First-principles data

crystal; space group; functional; result; experimental value
intermetallic Nb2TiMo; Fm-3m; DFT-r2SCAN; "density 8.069 g/cm3; mean nearest-neighbor separation 2.803 Å; a-axis lattice constant 6.474 Å; average distance from the Ti site to its 8 nearest neighbors 2.803 Å"; -
ordered Na0.5Li0.5BeSb; P-3m1; DFT-PBEsol; "density 4.157 g/cm3; mean nearest-neighbor separation 2.628 Å; a-axis lattice constant 4.129 Å; unit-cell edge length c 7.887 Å; average distance from the Sb site to its 3 nearest neighbors 2.477 Å"; -
hafnium tin oxide HfSnO4; P2/c; DFT-r2SCAN; "density 7.218 g/cm3; mean nearest-neighbor separation 2.049 Å; a-axis lattice constant 5.638 Å; b 5.637 Å; unit-cell edge length c 5.962 Å; conventional unit cell angle β 118.7 degrees"; -
Ga4In2N2SbAs3; P1; DFT-r2SCAN; "density 5.879 g/cm3; mean nearest-neighbor separation 2.176 Å; a-axis lattice constant 6.692 Å; b 6.714 Å; unit-cell edge length c 6.745 Å; average distance from Sb to its 4 nearest neighbors 2.634 Å"; -
osmium ruthenium selenide OsRu3Se8; R-3; DFT-r2SCAN; "density 8.764 g/cm3; mean nearest-neighbor separation 2.483 Å; a-axis lattice constant 8.444 Å; unit-cell edge length c 10.36 Å; average distance from Ru to its 6 nearest neighbors 2.487 Å; average distance from Os to its 6 nearest neighbors 2.483 Å"; -
CdHgZn4S2Te4; C222; DFT-HSE06; "density 5.756 g/cm3; mean nearest-neighbor separation 2.568 Å; a-axis lattice constant 6.040 Å; b 18.17 Å; unit-cell edge length c 6.040 Å; average distance from Cd to its 4 nearest neighbors 2.790 Å"; -
Tl3SbS3; Cm; DFT-r2SCAN; "density 5.983 g/cm3; mean nearest-neighbor separation 2.583 Å; a-axis lattice constant 14.84 Å; b 4.288 Å; unit-cell edge length c 7.489 Å; conventional unit cell angle β 104.5 degrees"; -
V3TiC2Ge2; P3m1; DFT-r2SCAN; "density 6.353 g/cm3; mean nearest-neighbor separation 2.191 Å; a-axis lattice constant 3.020 Å; unit-cell edge length c 12.24 Å; average distance from the V site to its 3 nearest neighbors 2.042 Å"; -
tantalum hafnium vanadium carbide TaHf4VC3; P3m1; DFT-PBEsol; "density 12.40 g/cm3; mean nearest-neighbor separation 2.195 Å; a-axis lattice constant 3.156 Å; unit-cell edge length c 15.23 Å; average distance from the Hf site to its 3 nearest neighbors 2.251 Å"; -
intermetallic RuAl3; Pm-3n; DFT-r2SCAN; "density 5.247 g/cm3; mean nearest-neighbor separation 2.505 Å; a-axis lattice constant 4.866 Å; average distance from the Ru site to its 12 nearest neighbors 2.720 Å"; -
ordered YP0.25Sb0.75; Cmmm; DFT-PBEsol; "density 5.806 g/cm3; mean nearest-neighbor separation 2.943 Å; a-axis lattice constant 8.506 Å; b 11.98 Å; unit-cell edge length c 4.219 Å; average distance from the Y site to its 6 nearest neighbors 2.997 Å"; -
intermetallic MoNi3; P6_3/mmc; DFT-r2SCAN; "density 9.750 g/cm3; mean nearest-neighbor separation 2.512 Å; a-axis lattice constant 5.030 Å; unit-cell edge length c 4.228 Å; average distance from the Ni site to its 12 nearest neighbors 2.540 Å"; -
LiSc2O3H; Immm; DFT-PBEsol; "density 4.051 g/cm3; mean nearest-neighbor separation 1.851 Å; a-axis lattice constant 3.129 Å; b 3.422 Å; unit-cell edge length c 11.17 Å; average distance from the Sc site to its 9 nearest neighbors 2.275 Å"; -
Cd2Zn4SeS5; P1; DFT-HSE06; "density 4.527 g/cm3; mean nearest-neighbor separation 2.388 Å; a-axis lattice constant 6.866 Å; b 6.865 Å; unit-cell edge length c 6.891 Å; average distance from Se to its 4 nearest neighbors 2.501 Å"; -
AuPt2Zn; P4/mmm; DFT-r2SCAN; "density 17.64 g/cm3; mean nearest-neighbor separation 2.780 Å; a-axis lattice constant 3.976 Å; unit-cell edge length c 3.886 Å; average distance from the Pt site to its 12 nearest neighbors 2.790 Å"; -
L12 Pt3Ti; Pm-3m; DFT-r2SCAN; "density 17.44 g/cm3; mean nearest-neighbor separation 2.772 Å; a-axis lattice constant 3.921 Å; average distance from the Ti site to its 12 nearest neighbors 2.772 Å"; a = 3.916 Å (L1_2)